First-principles data

Task: estimate the PBEsol result for the band of the Si-O stretch of OH bonded to Si (mixed with the motion of the slab's own bonds; the lower in wavenumber of 2 such; one mode per cell) at the reacting site before the step O-HfI3* + H2O → O-HfI2(OH)* + HI (earlier: HfI4 binds at O-H and loses I as HI) on OH-terminated α-cristobalite SiO₂(101) with 4.9 single Si-OH groups per nm² (1.6 nm² cell).
Answer: mean length of the stretching bonds 1.644 Å

Task: estimate the r2SCAN+rVV10 result for the band of the Hf-O stretch of O bonded to three Hf and Mo (mixed with the Hf-O stretch of O bonded to Hf and Mo; Mo-O stretch of O bonded to three Hf and Mo; one mode per cell) at the reacting site before the step O-H* + O-MoO2Cl* → (O)2MoO2* + HCl (earlier: MoO2Cl2 binds at O-H and loses Cl as HCl) on hydroxylated m-HfO₂(-111) (2.3 terminal OH and 2.3 μ-OH per nm²) (1.3 nm² cell) (remark: other bonds also changed, which the equation doesn't show).
Answer: mean length of the stretching bonds 2.170 Å and Cartesian force constant between the bond's two atoms (along the bond) 3.7 eV/Å²

Q: What does r2SCAN+rVV10 give for the band of the C-H stretch of CH3 bonded to N (the lower in wavenumber of 2 such; 2 modes per cell) at the reacting site before the step NMe2* → NMe* + CH3* (earlier: NMe2 is adsorbed alone) on pristine Ru(0001) slab (1.0 nm² cell)?
A: The mean length of the stretching bonds is 1.111 Å and the Cartesian force constant between the bond's two atoms (along the bond) is 24.4 eV/Å².

Q: What does PBEsol give for the band of the antisymmetric N-H stretch of weakly hydrogen-bonded NH2 bonded to Si (one mode per cell) at the reacting site after the step N-H* + N-Hf(NH2)3* → (N)2Hf(NH2)2* + NH3 (earlier: HfCl4 binds at N-H and loses Cl as HCl, then NH3 replaces the grafted group's Cl with NH2, releasing HCl (three times)) on NH₂/NH-terminated β-Si₃N₄(0001) (6.0 NH₂ nm⁻², 6.0 NH nm⁻²) (1.5 nm² cell) (remark: the product may have lower forms)?
A: The mean length of the stretching bonds is 1.021 Å.